Crystal; Space group; System; Theory; Remark; Result
MgZn7Se8; F-43m; Cl on Se's site, an ordered alloy, on the 16e site with 3 Zn + 1 Mg neighbours at a mean 2.47 Å; r2SCAN with HSE06 band edges + a hydrogenic model with r2SCAN's band mass; "the host's gap may be too narrow; this method missed its lab check"; "transition level above valence band (+1/0) 2.47 eV; transition level below conduction band (+1/0) 0.02 eV"
the reaction Rh(CH2CHCH2)(CO)2* → Rh(CO)2* + CH2CHCH2* on Rh(111) precovered with 6.0 NH per nm²; -; 1.01 nm² cell; r2SCAN+rVV10//rev-vdW-DF2; "the same calculation in rev-vdW-DF2 missed its lab check on clean surfaces' barriers; the layer rearranges into a higher form than its reference, and a lower one may exist; the barrier may be too high, as the path starts above the reactants' lowest state; DFT didn't follow the whole path; the slab's lower magnetic state isn't used"; activation barrier from the adsorbed reactant 1.23 eV
amorphous mixed oxide of indium, gallium and zinc in the atomic proportions 1:4:1; -; "H atom (of a hydroxyl; nearest O at 0.984 and 1.55 Å; its O has Ga at 1.92 Å (which has 5 O), Zn at 2.17 Å (5 O), Zn at 2.31 Å (5 O)) at interstitial H (charge -1; as a hydroxyl; nearest metals Ga at 2.5 Å, Zn at 2.5 Å, Ga at 2.5 Å, Ga at 2.5 Å and Ga at 2.7 Å)"; HSE06 on r2SCAN geometries; "such values missed their lab check, which had only other elements; a learned potential made the glass; metals trap two of the electrons, and in HSE06 such forms are almost never as stable as charge +1; includes a lasting rearrangement of the glass"; "quadrupole coupling C_Q of ²H 0.218 MHz; field-gradient asymmetry η 0.04"
isolated W(ads) on biaxially strained Ag(111) (ε = −3%, compressive); -; -; r2SCAN+rVV10; -; "distance to the nearest Ag atom (at its lowest site) 2.77 Å; height above the clean surface's outermost atom (at its lowest site) 2.18 Å; Bader charge (at its lowest site) 0.25 e; magnitude of its Hirshfeld spin moment (at its lowest site) 4.41 μB; energy in the hcp hollow less that in the fcc hollow 0.012 eV"
amorphous In2O3; -; "In atom (bonded to 6 O; 3.95 Å from the defect) at an O vacancy with one H 2.6 Å away (charge -1; as H on metal; the missing O was bonded to 4 In; the metals nearest to the vacant site are In at 1.8 Å, In at 2.1 Å, In at 2.3 Å, In at 3.0 Å and In at 3.9 Å)"; r2SCAN; "such values missed their lab check, which had only other elements; a learned potential made the glass; it may ionize in a larger cell; metals trap two of the electrons, and in HSE06 such forms are almost never as stable as charge +1"; "quadrupole coupling C_Q of ¹¹⁵In -139 MHz; field-gradient asymmetry η 0.63"
pristine Ir(111); -; "surface Ir atom (bonded to 9 Ir, and to C and Al of the adsorbate; 0.2 Å above the adsorbate-free surface's top heavy atom) beside the adsorbed product of the step AlHMe2 → AlMe2* + H*, coverage 0.98 per nm²"; PBEsol ΔSCF on r2SCAN+rVV10 geometries; "its lab check passed, but had no case like this; the product may have lower forms"; "core-level Ir 4f7/2 binding energy (from the Fermi level, calibrated to one measured line) 60.56 eV; core-level Ir 4f7/2 binding-energy shift (relative to the substrate's own line) -0.25 eV"
amorphous mixed oxide of indium, gallium and zinc in the atomic proportions 3:2:1; -; "O atom (bonded to 3 In and 1 Zn; 2.95 Å from the defect) at an O vacancy (charge +2; the missing O was bonded to 1 In and 2 Ga; nearest metals Ga at 1.7 Å, In at 2.4 Å, Ga at 2.9 Å, Ga at 3.0 Å and In at 3.4 Å)"; LAK on r2SCAN geometries; "such values missed their lab check; a learned potential made the glass; includes a lasting rearrangement of the glass"; quadrupole coupling C_Q of ¹⁷O -1.77 MHz
cadmium selenide; F-43m, #216; in shear on (111) along [11-2], other stresses relaxed; r2SCAN; -; "strain energy (at 21% shear strain) 32.6 meV/atom; strain energy (at 24.5% shear strain) 42.3 meV/atom; strain energy (at 28% shear strain) 52.7 meV/atom; strain energy (at 31.5% shear strain) 63.8 meV/atom; strain energy (at 35% shear strain) 75.5 meV/atom; strain energy (at 38.5% shear strain) 87.5 meV/atom"
osmium monosilicide; Pm-3m, #221; suspended 0.87 nm diameter [111]-oriented nanowire, 24 atoms per repeat, as Os12Si12; r2SCAN; -; "mean change in bond length on relaxing from the ideal cut -1.7 %; largest distance between nuclei across the wire 7.0 Å"
metathesis reaction Ti(CH3)Cl3(g) + SiH3N(CH3)2(g) → Ti(N(CH3)2)Cl3(g) + SiH3CH3(g); -; -; PBE0-D3(BJ)//ωB97X-D3(BJ); not checked against measurements; reaction enthalpy at 298 K -81.3 kJ/mol
cubic yttrium oxide; Ia-3, #206; Bi substituting for Y, on the Y site with 6 O neighbours at a mean 2.28 Å, net spin 1 μB at charge -3 and 0 μB at charge -4; DD-r2SCAN; "one charge is never the lowest (negative U); it has rearranged away from the named sites; the same atoms are lower as another defect; the host also self-traps holes; such values missed their lab check"; emission width at 0 K (hole capture at charge -4) 0.46 eV
bare Pt(111); -; "surface Pt atom (bonded to 9 Pt, and to C of the adsorbate; 0.2 Å above the adsorbate-free surface's top heavy atom) beside the adsorbed product of the step InMe3 → InMe2* + Me*, coverage 0.94 per nm²"; r2SCAN on r2SCAN+rVV10 geometries; "the program warned about the relaxation's electronic state; the product may have lower forms"; "Bader charge of Pt (ground state) 0.07 e; Bader charge of Pt (with the core hole, counting its charge) 0.09 e"
MgCp2 adsorbed on bare GaN(10-10); -; coverage 1.01 per nm², intact; ωB97M-V//r2SCAN+rVV10; "not checked against measurements; partly dissociated, with a bond stretched by over 18%"; adsorption energy (negative if bound) -3.15 eV
monoclinic hafnium oxide; -; Lu–Y complex (Lu_Hf–Y_Hf), charge -1, spin 1/2, about C1 symmetry, nucleus: O with 2 Hf at 2.00 to 2.09 Å and 1 Lu at 2.16 Å, 2.78 Å from the atom with the most spin; r2SCAN on HSE06 geometries; "this charge is never the stable one; in a test radical the isotropic part was over 25% off the all-electron value"; "isotropic ¹⁷O hyperfine coupling a -11.1 MHz; axial ¹⁷O hyperfine coupling b (A∥ = a + 2b) -8.90 MHz"
a-InGaO (In:Ga = 1:5); -; "In atom (with a share of the trapped electrons; neighbours O at 2.14, 2.16, 2.29 and 2.41 Å; nearest metal Ga at 2.66 Å; 1.81 Å from the defect) at an O vacancy (charge 0; the missing O was bonded to 1 In and 2 Ga; nearest metals In at 1.8 Å, Ga at 1.8 Å, Ga at 3.0 Å, Ga at 3.1 Å and Ga at 3.5 Å)"; r2SCAN; "such values missed their lab check, which had only other elements; a learned potential made the glass"; "quadrupole coupling C_Q of ¹¹⁵In -306 MHz; field-gradient asymmetry η 0.34"
regular Si-N bond in the near-interface region of Si3N4 on the polar surfaces of Al0.25Ga0.75N; -; 1.1 Å into the amorphous Si3N4 from interface 2, the N face, (000-1), of Al0.25Ga0.75N against Si3N4, total charge 0, reaction: Si-N + HF → Si-F + H-N; HSE06; "one path at one site in one model; the bonds that change differ from those named; may include a change elsewhere in the stack; not checked against measurements"; "energy of the initial state relative to the neutral site alone and HF in the gas -0.28 eV; energy of the transition state relative to the neutral site alone and HF in the gas 2.80 eV; energy of the final state relative to the neutral site alone and HF in the gas -0.70 eV"